First-principles data

When a substrate-free layer, 0.61 nm thick, parallel to the (110) plane of Mo3Al (Pm-3n) (7 atomic layers thick, terminated on each side by Mo 0.87 Å above the next Al plane before relaxation, current in the [001] direction at 300 K) is calculated with r2SCAN meta-GGA (remark: not checked against measurements; magnetic here, unlike the bulk, perhaps spuriously; functionals differ widely on its moments), the ballistic conductance per width (Fermi level shifted by -0.2 eV) is 6.21 G₀/nm, the ballistic conductance per width (Fermi level shifted by -0.1 eV) is 6.05 G₀/nm, the ballistic conductance per width (Fermi level shifted by +0.1 eV) is 5.55 G₀/nm and the ballistic conductance per width (Fermi level shifted by +0.2 eV) is 6.24 G₀/nm.

When a substrate-free layer, 0.39 nm thick, parallel to the (111) plane of TaC (Fm-3m) (3-atomic-layer slab, Ta termination on both surfaces, 300 K, current ∥ [1-21]) is calculated with RPBE on rescaled r2SCAN geometries (remark: not checked against measurements), the ballistic conductance per width is 4.82 G₀/nm, the ballistic conductance per cross-sectional area is 0.959 ×10¹⁵ S/m², the ratio to the bulk's ballistic conductance per area is 0.879 and the ratio to the bulk's conductivity (at the same constant relaxation time) is 0.322.

When a free-standing 0.71 nm thick (111) film of Ag (Fm-3m) (3 atomic layers, with 6.9 N atoms/nm² adsorbed in an ordered layer on the top face, 300 K, current along [1-21]) is calculated with PBEsol on rescaled r2SCAN geometries (remark: not checked against measurements), the ballistic conductance per width (Fermi level shifted by -0.2 eV) is 5.22 G₀/nm, the ballistic conductance per width (Fermi level shifted by -0.1 eV) is 5.49 G₀/nm, the ballistic conductance per width (Fermi level shifted by +0.1 eV) is 3.45 G₀/nm and the ballistic conductance per width (Fermi level shifted by +0.2 eV) is 3.43 G₀/nm.

We ran r2SCAN meta-GGA on a substrate-free layer, 1.08 nm thick, parallel to the (0001) plane of Os (P63/mmc) (5-atomic-layer slab, ordered F adsorption on the top side at a coverage of 7.7 × 10¹⁴ atoms/cm², conduction along [11-20] at 300 K) (remark: not checked against measurements) and found that its ballistic conductance per width (Fermi level shifted by -0.2 eV) is 15.1 G₀/nm, its ballistic conductance per width (Fermi level shifted by -0.1 eV) is 14.7 G₀/nm, its ballistic conductance per width (Fermi level shifted by +0.1 eV) is 16.3 G₀/nm and its ballistic conductance per width (Fermi level shifted by +0.2 eV) is 17.0 G₀/nm.

When a substrate-free layer, 1.19 nm thick, parallel to the (101) plane of MoSi2 (I4/mmm) (atomic layers: 12, termination: Si on Mo (both surfaces), as-cut outer layer spacing: 0.99 Å, adsorbate: Cl (ordered, top surface), coverage: 7.4 atoms/nm², temperature: 300 K, current direction: [010]) is calculated with r2SCAN meta-GGA (remark: not checked against measurements; the adsorbed atoms are so close that they probably repel and overlap), the ballistic conductance per width is 4.27 G₀/nm, the ballistic conductance per cross-sectional area is 0.279 ×10¹⁵ S/m², the ratio to the bulk's ballistic conductance per area is 2.58, the ratio to the bulk's conductivity (at the same constant relaxation time) is 1.89 and the ratio to the clean film's ballistic conductance (along the same crystal direction) is 0.572.

When a substrate-free layer, 1.3 nm thick, parallel to the (110) plane of Al3Sc (Pm-3m) (9-atomic-layer slab, Al termination on both surfaces, ordered O overlayer adsorbed on the upper one at a coverage of 4.2 atoms/nm², 300 K, current ∥ [1-10]) is calculated with PBEsol on rescaled r2SCAN geometries (remark: not checked against measurements), the ballistic conductance per width is 6.09 G₀/nm, the ballistic conductance per cross-sectional area is 0.364 ×10¹⁵ S/m², the ratio to the bulk's ballistic conductance per area is 0.632, the ratio to the bulk's conductivity (at the same constant relaxation time) is 0.291 and the ratio to the clean film's ballistic conductance (along the same crystal direction) is 0.837.

When a free-standing 3.89 nm thick (010) film of HfSi2 (Cmcm) (26 atomic layers, both faces Si-terminated and cut 2.10 Å above the next Hf layer, 300 K, current along [100]) is calculated with PBEsol on rescaled r2SCAN geometries (remark: not checked against measurements), the ballistic conductance per width is 17.3 G₀/nm, the ballistic conductance per cross-sectional area is 0.348 ×10¹⁵ S/m², the ratio to the bulk's ballistic conductance per area is 0.927 and the ratio to the bulk's conductivity (at the same constant relaxation time) is 0.784.

We ran RPBE on rescaled r2SCAN geometries on a free-standing 1.17 nm thick (10-10) film of Ru (P63/mmc) (10 atomic layers, both faces Ru-terminated and cut 0.78 Å above the next layer, with 8.7 H atoms/nm² adsorbed in an ordered layer on the top face, 300 K, current along [1-210]) (remark: not checked against measurements; functionals differ widely on its moments) and found that its ballistic conductance per width (Fermi level shifted by -0.2 eV) is 19.3 G₀/nm, its ballistic conductance per width (Fermi level shifted by -0.1 eV) is 19.5 G₀/nm, its ballistic conductance per width (Fermi level shifted by +0.1 eV) is 19.0 G₀/nm and its ballistic conductance per width (Fermi level shifted by +0.2 eV) is 19.0 G₀/nm.

We ran PBEsol on rescaled r2SCAN geometries on a substrate-free layer, 0.78 nm thick, parallel to the (10-10) plane of TaSi2 (P6222) (11 atomic planes thick, silicon outermost on each side, initially 0.66 Å from the silicon plane beneath, conduction along [0001] at 300 K) (remark: not checked against measurements) and found that its ballistic conductance per width is 3.54 G₀/nm, its ballistic conductance per cross-sectional area is 0.352 ×10¹⁵ S/m², its ratio to the bulk's ballistic conductance per area is 1.02 and its ratio to the bulk's conductivity (at the same constant relaxation time) is 0.504.

We ran PBEsol on rescaled r2SCAN geometries on a substrate-free layer, 1.78 nm thick, parallel to the (111) plane of OsSi (Pm-3m) (21-atomic-layer slab, Si termination on both surfaces, 300 K, current ∥ [10-1]) (remark: not checked against measurements) and found that its ballistic conductance per width is 11.2 G₀/nm, its ballistic conductance per cross-sectional area is 0.488 ×10¹⁵ S/m², its ratio to the bulk's ballistic conductance per area is 1.04 and its ratio to the bulk's conductivity (at the same constant relaxation time) is 0.701.

We ran PBEsol on rescaled r2SCAN geometries on a free-standing 0.67 nm thick (0001) film of Re (P63/mmc) (3 atomic layers, 300 K, current along [1-100]) (remark: not checked against measurements) and found that its ballistic conductance per width (Fermi level shifted by -0.2 eV) is 14.4 G₀/nm, its ballistic conductance per width (Fermi level shifted by -0.1 eV) is 15.4 G₀/nm, its ballistic conductance per width (Fermi level shifted by +0.1 eV) is 14.7 G₀/nm and its ballistic conductance per width (Fermi level shifted by +0.2 eV) is 13.4 G₀/nm.

When a substrate-free layer, 0.71 nm thick, parallel to the (001) plane of Ru2Al3 (I4/mmm) (5 atomic layers thick, terminated on each side by Al 1.26 Å above the next Ru plane before relaxation, current in the [110] direction at 300 K) is calculated with RPBE on rescaled r2SCAN geometries (remark: not checked against measurements), the ballistic conductance per width is 4.17 G₀/nm, the ballistic conductance per cross-sectional area is 0.447 ×10¹⁵ S/m², the ratio to the bulk's ballistic conductance per area is 0.892 and the ratio to the bulk's conductivity (at the same constant relaxation time) is 1.18.

We ran r2SCAN meta-GGA on a substrate-free layer, 0.66 nm thick, parallel to the (110) plane of Os2Al3 (I4/mmm) (at 300 K, for charge transport in the [1-1-1] direction in a slab of 3 atomic planes) (remark: not checked against measurements) and found that its ballistic conductance per width (Fermi level shifted by -0.2 eV) is 4.90 G₀/nm, its ballistic conductance per width (Fermi level shifted by -0.1 eV) is 5.30 G₀/nm, its ballistic conductance per width (Fermi level shifted by +0.1 eV) is 4.88 G₀/nm and its ballistic conductance per width (Fermi level shifted by +0.2 eV) is 4.25 G₀/nm.

We ran r2SCAN meta-GGA on a substrate-free layer, 1.82 nm thick, parallel to the (110) plane of TiSi2 (Cmcm) (32 atomic planes thick, silicon outermost on each side, initially 0.40 Å from the silicon plane beneath, conduction along [001] at 300 K) (remark: not checked against measurements) and found that its ballistic conductance per width is 6.49 G₀/nm, its ballistic conductance per cross-sectional area is 0.276 ×10¹⁵ S/m², its ratio to the bulk's ballistic conductance per area is 0.737 and its ratio to the bulk's conductivity (at the same constant relaxation time) is 0.400.

When a substrate-free layer, 2.91 nm thick, parallel to the (10-10) plane of Cu2Al3 (P-3m1) (25-atomic-layer slab, Al termination on both surfaces, 300 K, current ∥ [0001]) is calculated with RPBE on rescaled r2SCAN geometries (remark: not checked against measurements), the ballistic conductance per width is 15.0 G₀/nm, the ballistic conductance per cross-sectional area is 0.391 ×10¹⁵ S/m², the ratio to the bulk's ballistic conductance per area is 0.637 and the ratio to the bulk's conductivity (at the same constant relaxation time) is 0.397.

When a substrate-free layer, 1.69 nm thick, parallel to the (110) plane of Al2Sc (Fd-3m) (13-atomic-layer slab, Al termination on both surfaces, 300 K, current ∥ [1-10]) is calculated with r2SCAN meta-GGA (remark: not checked against measurements), the ballistic conductance per width is 9.29 G₀/nm, the ballistic conductance per cross-sectional area is 0.425 ×10¹⁵ S/m², the ratio to the bulk's ballistic conductance per area is 0.782 and the ratio to the bulk's conductivity (at the same constant relaxation time) is 0.627.

We ran PBEsol on rescaled r2SCAN geometries on a substrate-free layer, 0.68 nm thick, parallel to the (112) plane of NbAs (I41md) (6 atomic layers thick, different top and bottom surfaces, ordered adsorption of F (3.2 atoms/nm²) on the Nb-terminated top only, conduction along [11-1] at 300 K) (remark: not checked against measurements; functionals differ widely on its moments) and found that its ballistic conductance per width (Fermi level shifted by -0.2 eV) is 1.52 G₀/nm, its ballistic conductance per width (Fermi level shifted by -0.1 eV) is 2.68 G₀/nm, its ballistic conductance per width (Fermi level shifted by +0.1 eV) is 2.53 G₀/nm and its ballistic conductance per width (Fermi level shifted by +0.2 eV) is 1.93 G₀/nm.

When a substrate-free layer, 1.41 nm thick, parallel to the (100) plane of Mo3Si (Pm-3n) (11 atomic layers thick, two Mo/Si-terminated surfaces, T = 300 K, current parallel to the more resistive in-plane <100> axis) is calculated with RPBE on rescaled r2SCAN geometries (remark: not checked against measurements), the ballistic conductance per width is 13.0 G₀/nm, the ballistic conductance per cross-sectional area is 0.711 ×10¹⁵ S/m², the ratio to the bulk's ballistic conductance per area is 0.884 and the ratio to the bulk's conductivity (at the same constant relaxation time) is 0.544.

We ran RPBE on rescaled r2SCAN geometries on a substrate-free layer, 4.94 nm thick, parallel to the (110) plane of W (Im-3m) (at 300 K, for charge transport in the [001] direction in a slab of 22 atomic planes) (remark: not checked against measurements) and found that its ballistic conductance per width is 60.0 G₀/nm, its ballistic conductance per cross-sectional area is 0.934 ×10¹⁵ S/m², its ratio to the bulk's ballistic conductance per area is 1.04 and its ratio to the bulk's conductivity (at the same constant relaxation time) is 0.952.

When a substrate-free layer, 0.99 nm thick, parallel to the (010) plane of ZrSi2 (Cmcm) (6 atomic layers thick, terminated on each side by Si 2.14 Å above the next Zr plane before relaxation, current in the [100] direction at 300 K) is calculated with r2SCAN meta-GGA (remark: not checked against measurements), the ballistic conductance per width (Fermi level shifted by -0.2 eV) is 11.1 G₀/nm, the ballistic conductance per width (Fermi level shifted by -0.1 eV) is 11.3 G₀/nm, the ballistic conductance per width (Fermi level shifted by +0.1 eV) is 10.4 G₀/nm and the ballistic conductance per width (Fermi level shifted by +0.2 eV) is 8.82 G₀/nm.

When a substrate-free layer, 1.13 nm thick, parallel to the (110) plane of CoSi2 (Fm-3m) (6-atomic-layer slab, ordered N adsorption on the top side at a coverage of 5 × 10¹⁴ atoms/cm², conduction along [001] at 300 K) is calculated with r2SCAN meta-GGA (remark: not checked against measurements; the adsorbed layer is unstable against desorbing as molecules), the ballistic conductance per width is 5.60 G₀/nm, the ballistic conductance per cross-sectional area is 0.385 ×10¹⁵ S/m², the ratio to the bulk's ballistic conductance per area is 0.485, the ratio to the bulk's conductivity (at the same constant relaxation time) is 0.215 and the ratio to the clean film's ballistic conductance (along the same crystal direction) is 1.02.

We ran r2SCAN meta-GGA on a substrate-free layer, 0.72 nm thick, parallel to the (100) plane of Nb3Al (Pm-3n) (thickness: 5 atomic layers, termination: Al/Nb on each face, T = 300 K, J ∥ more conductive in-plane <100> axis) (remark: not checked against measurements; magnetic here, unlike the bulk, perhaps spuriously; functionals differ widely on its moments) and found that its ballistic conductance per width (Fermi level shifted by -0.2 eV) is 6.95 G₀/nm, its ballistic conductance per width (Fermi level shifted by -0.1 eV) is 6.87 G₀/nm, its ballistic conductance per width (Fermi level shifted by +0.1 eV) is 3.65 G₀/nm and its ballistic conductance per width (Fermi level shifted by +0.2 eV) is 3.07 G₀/nm.

When a substrate-free layer, 1.34 nm thick, parallel to the (001) plane of Cu3Al (Pmmn) (12 atomic planes, both surfaces mixed Al-Cu, terminating cut 0.77 Å above the next Cu plane, b longer than a, at 300 K, conduction along [100]) is calculated with r2SCAN meta-GGA (remark: not checked against measurements), the ballistic conductance per width (Fermi level shifted by -0.2 eV) is 14.3 G₀/nm, the ballistic conductance per width (Fermi level shifted by -0.1 eV) is 14.7 G₀/nm, the ballistic conductance per width (Fermi level shifted by +0.1 eV) is 15.5 G₀/nm and the ballistic conductance per width (Fermi level shifted by +0.2 eV) is 15.1 G₀/nm.

When a substrate-free layer, 1.37 nm thick, parallel to the (112) plane of Al3Ti (I4/mmm) (D0₂₂ structure, 6 atomic layers, 300 K, current along [11-1]) is calculated with r2SCAN meta-GGA (remark: not checked against measurements; magnetic here, unlike the bulk, perhaps spuriously; functionals differ widely on its moments), the ballistic conductance per width is 5.59 G₀/nm, the ballistic conductance per cross-sectional area is 0.316 ×10¹⁵ S/m², the ratio to the bulk's ballistic conductance per area is 0.612, the ratio to the bulk's conductivity (at the same constant relaxation time) is 0.359 and the share of the ballistic conductance in the majority spin channel is 49 %.

When a substrate-free layer, 1.94 nm thick, parallel to the (100) plane of IrSi (Pnma) (21 atomic layers thick, terminated on each side by Si 1.00 Å above the next Ir plane before relaxation, current in the [001] direction at 300 K) is calculated with PBEsol + non-self-consistent spin-orbit coupling on rescaled r2SCAN geometries (remark: not checked against measurements), the ballistic conductance per width is 9.29 G₀/nm, the ballistic conductance per cross-sectional area is 0.372 ×10¹⁵ S/m², the ratio to the bulk's ballistic conductance per area is 1.19 and the ratio to the bulk's conductivity (at the same constant relaxation time) is 1.10.

When a substrate-free layer, 1.04 nm thick, parallel to the (111) plane of AuAl2 (Fm-3m) (9 atomic layers thick, terminated on each side by Al 0.87 Å above the next Au plane before relaxation, current in the [1-21] direction at 300 K) is calculated with r2SCAN meta-GGA (remark: not checked against measurements), the ballistic conductance per width (Fermi level shifted by -0.2 eV) is 9.80 G₀/nm, the ballistic conductance per width (Fermi level shifted by -0.1 eV) is 9.06 G₀/nm, the ballistic conductance per width (Fermi level shifted by +0.1 eV) is 9.10 G₀/nm and the ballistic conductance per width (Fermi level shifted by +0.2 eV) is 7.41 G₀/nm.

We ran RPBE on rescaled r2SCAN geometries on a free-standing 0.76 nm thick (111) film of CoSi (P213) (12 atomic layers, unlike faces with the top one Co-terminated and cut 0.71 Å above the next Si layer, with 3 H atoms/nm² adsorbed in an ordered layer on the top face, 300 K, current along [1-21]) (remark: not checked against measurements; functionals differ widely on its moments) and found that its ballistic conductance per width is 2.38 G₀/nm, its ballistic conductance per cross-sectional area is 0.239 ×10¹⁵ S/m², its ratio to the bulk's ballistic conductance per area is 3.13, its ratio to the bulk's conductivity (at the same constant relaxation time) is 2.77, its share of the ballistic conductance in the majority spin channel is 54 % and its ratio to the clean film's ballistic conductance (along the same crystal direction) is 0.897.

When a substrate-free layer, 1.88 nm thick, parallel to the (101) plane of Al3Hf (I4/mmm) (tI8 D0₂₂ lattice, 21-layer slab cut 0.90 Å above the next Al layer, Al termination top and bottom, at 300 K, current parallel to [1-1-1]) is calculated with r2SCAN meta-GGA (remark: not checked against measurements; partly reconstructed from the ideal cut), the ballistic conductance per width is 9.00 G₀/nm, the ballistic conductance per cross-sectional area is 0.371 ×10¹⁵ S/m², the ratio to the bulk's ballistic conductance per area is 0.764 and the ratio to the bulk's conductivity (at the same constant relaxation time) is 0.611.

We ran PBEsol on rescaled r2SCAN geometries on a substrate-free layer, 0.57 nm thick, parallel to the (001) plane of TaP (I41md) (4 atomic planes, different top and bottom terminations (top: Ta), ordered array of 9 H adatoms per nm² on the upper surface, at 300 K, current flow in the better-conducting in-plane ⟨100⟩ direction) (remark: not checked against measurements; the relaxation wasn't fully converged; functionals differ widely on its moments) and found that its ballistic conductance per width is 4.99 G₀/nm, its ballistic conductance per cross-sectional area is 0.683 ×10¹⁵ S/m², its ratio to the bulk's ballistic conductance per area is 13.4, its ratio to the bulk's conductivity (at the same constant relaxation time) is 8.26 and its ratio to the clean film's ballistic conductance (along the same crystal direction) is 0.920.

We ran RPBE on rescaled r2SCAN geometries on a substrate-free layer, 3.01 nm thick, parallel to the (0001) plane of Ti (P63/mmc) (at 300 K, for charge transport in the [11-20] direction in a slab of 13 atomic planes) (remark: not checked against measurements; functionals differ widely on its moments) and found that its ballistic conductance per width is 23.8 G₀/nm, its ballistic conductance per cross-sectional area is 0.604 ×10¹⁵ S/m², its ratio to the bulk's ballistic conductance per area is 0.974, its ratio to the bulk's conductivity (at the same constant relaxation time) is 0.871 and its share of the ballistic conductance in the majority spin channel is 51 %.

When a substrate-free layer, 1.06 nm thick, parallel to the (01-12) plane of Pt2Al3 (P-3m1) (at 300 K, for charge transport in the [01-1-1] direction in a slab of 15 atomic planes) is calculated with r2SCAN meta-GGA (remark: not checked against measurements), the ballistic conductance per width (Fermi level shifted by -0.2 eV) is 4.90 G₀/nm, the ballistic conductance per width (Fermi level shifted by -0.1 eV) is 3.69 G₀/nm, the ballistic conductance per width (Fermi level shifted by +0.1 eV) is 3.69 G₀/nm and the ballistic conductance per width (Fermi level shifted by +0.2 eV) is 3.98 G₀/nm.

We ran DFT (PBEsol) on a substrate-free layer, 2.94 nm thick, parallel to the (100) plane of Co (Fm-3m) (at 300 K, for charge transport in the [011] direction in a slab of 17 atomic planes) (remark: not checked against measurements; a lower magnetic state may have been missed) and found that its ballistic conductance per width (Fermi level shifted by -0.2 eV) is 52.6 G₀/nm, its ballistic conductance per width (Fermi level shifted by -0.1 eV) is 54.3 G₀/nm, its ballistic conductance per width (Fermi level shifted by +0.1 eV) is 56.8 G₀/nm and its ballistic conductance per width (Fermi level shifted by +0.2 eV) is 57.2 G₀/nm.